{"formula": "γ′-Ni3Al", "sg": "Pm-3m", "case": "Nb substituting for Al, 1 in 8", "xc": "PET-OMat-S (machine-learned potential)", "substitution energy [eV]": 0.24}
{"formula": "CrV₂S₄", "sg": "P1̄", "case": "P_S (5-fold site), 1 in 16", "xc": "GGA-PBEsol", "substitution energy [eV]": 0.88}
{"formula": "Ca₂Cu₄AlGe₃", "sg": "C222", "case": "Fe_Cu (site 2 of 3), 1 in 12", "xc": "r²SCAN", "substitution energy [eV]": 0.27}
{"formula": "Hg₅Zn₂Se₂Te₅", "sg": "Cm", "case": "In_Hg (site 5 of 5), 1 in 15", "xc": "r²SCAN", "remark": "doubtful: it includes the strain energy of another functional's geometry", "substitution energy [eV]": -0.18}
{"formula": "ST12 Ge", "case": "Li_Ge (site 1 of 2), 1 in 48", "xc": "PET-MAD-S 1.6 (machine-learned potential)", "substitution energy [eV]": 0.74}
{"formula": "ThOPo", "sg": "P4/nmm", "case": "I_Po, 1 in 8", "xc": "PET-MAD-S 1.6 (machine-learned potential)", "substitution energy [eV]": -0.62}
{"formula": "TaNbWAl₉", "sg": "Fmm2", "case": "Zn_Al (next to 8 Al, 2 Nb, 1 Ta and 1 W), 1 in 27", "xc": "HSE", "substitution energy [eV]": -0.20}
{"formula": "ZnSiO₃ ilmenite", "case": "Ta_Zn, 1 in 8", "xc": "PET-OMat-S (machine-learned potential)", "substitution energy [eV]": 2.49}
{"formula": "HfTi₂VO₈", "sg": "Cm", "case": "S_O (site 2 of 8), 1 in 32", "xc": "HSE", "remark": "doubtful: it includes the strain energy of another functional's geometry", "substitution energy [eV]": 4.34}
{"formula": "WMo₃S₃Se₅", "sg": "Pm", "case": "Cl_S (site 1 of 3), 1 in 6", "xc": "SevenNet-l3i5+D3(BJ) (machine-learned potential)", "substitution energy [eV]": 0.24}
{"formula": "delta-Pd2Al3", "sg": "P-3m1", "case": "Li substituting for Al (11-fold site), 1 in 18", "xc": "HSE", "remark": "doubtful", "substitution energy [eV]": 0.93}
{"formula": "BeHg₃Zn₂Te₆", "sg": "Cm", "case": "Bi_Te (next to 1 Hg and 3 Zn), 1 in 18", "xc": "r²SCAN+SOC", "remark": "doubtful: it includes the strain energy of another functional's geometry", "substitution energy [eV]": 1.66}
{"formula": "CsLiHgSe₂", "sg": "I4̄m2", "case": "Co_Li, 1 in 5", "xc": "GGA-PBEsol", "remark": "doubtful", "substitution energy [eV]": 3.58}
{"formula": "Rb₂MnF₅", "sg": "P4/mmm", "case": "Co_Mn, 1 in 4", "xc": "r²SCAN", "remark": "doubtful: the run may have ended in a false, metastable or unconverged electronic or spin state", "substitution energy [eV]": 2.94}
{"formula": "Ti₃Sn", "sg": "Pm3̄m", "case": "Pt_Ti, 1 in 24", "xc": "HSE", "substitution energy [eV]": -0.92}
{"formula": "rock-salt ZrN", "sg": "Fm3̄m", "case": "Lu_Zr, 1 in 27", "xc": "GGA-PBEsol", "substitution energy [eV]": -0.02}
{"formula": "Cu2ZnSiS4", "sg": "Pc", "case": "Cd substituting for Cu (site 2 of 2), 1 in 8", "xc": "GGA-PBEsol", "substitution energy [eV]": 1.62}
{"formula": "hexagonal GaP", "case": "Cl_P, 1 in 18", "xc": "r²SCAN+SOC", "remark": "doubtful: it includes the strain energy of another functional's geometry", "substitution energy [eV]": 2.29}
{"formula": "pyrite-type PdN₂", "sg": "Pa3̄", "case": "Ir_Pd, 1 in 16", "xc": "r²SCAN+rVV10", "remark": "doubtful", "substitution energy [eV]": 0.21}
{"formula": "1T-NbS2", "sg": "P-3m1", "case": "Ge substituting for Nb, 1 in 9", "xc": "BEEF-vdW", "substitution energy [eV]": 2.58}
{"formula": "Sb₄Te₃", "sg": "R3̄m", "case": "Ca_Sb (6-fold site), 1 in 16", "xc": "GGA-PBEsol", "substitution energy [eV]": -2.68}
{"formula": "red lead (Pb₃O₄)", "case": "Nb_Pb (6-fold site), 1 in 12", "xc": "r²SCAN+rVV10", "substitution energy [eV]": -6.02}
{"formula": "Cu2ZnSiS2Te2", "sg": "Fmm2", "case": "As substituting for S, 1 in 8", "xc": "r²SCAN+D4", "substitution energy [eV]": 1.27}
{"formula": "ordered Ga₀.₆₂₅Al₀.₃₇₅As", "sg": "P4̄m2", "case": "Te_As (next to 1 Al and 3 Ga), 1 in 32", "xc": "HSE", "remark": "doubtful", "substitution energy [eV]": 1.20}
{"formula": "Ni₃Al₈", "sg": "C2/m", "case": "Cu_Ni (next to 12 Al), 1 in 9", "xc": "GGA-PBEsol", "substitution energy [eV]": 0.77}
{"formula": "La2Y2Ge2O", "sg": "I4/mmm", "case": "Cl substituting for O, 1 in 5", "xc": "MACE-MPA-0 (machine-learned potential)", "substitution energy [eV]": 4.59}
{"formula": "Zr₃Zn₃N", "sg": "Fd3̄m", "case": "Sb_Zn (12-fold site), 1 in 12", "xc": "HSE", "substitution energy [eV]": -0.26}
{"formula": "Rb₂CuTaSe₄", "sg": "P1̄", "case": "Cd_Cu, 1 in 4", "xc": "MACE-MPA-0 (machine-learned potential)", "substitution energy [eV]": 0.27}
{"formula": "YPd₆Sb₄", "sg": "P6̄m2", "case": "Bi_Sb (6-fold site), 1 in 12", "xc": "GGA-PBEsol", "substitution energy [eV]": 0.60}
{"formula": "RhCo₈S₈", "sg": "I4/mmm", "case": "Mn_Co, 1 in 16", "xc": "r²SCAN", "remark": "doubtful: the cells may be in different spin or electronic states, so their differences needn't come from the stated change", "substitution energy [eV]": -0.30}
{"formula": "TaNbCo₃Cu", "sg": "R3m", "case": "W_Ta, 1 in 4", "xc": "revTPSS", "remark": "doubtful: it includes the strain energy of another functional's geometry", "substitution energy [eV]": 0.80}
{"formula": "Sc3Au2Ga4", "sg": "C2/m", "case": "Zn substituting for Ga (next to 1 Au and 2 Ga), 1 in 16", "xc": "r²SCAN", "substitution energy [eV]": 0.16}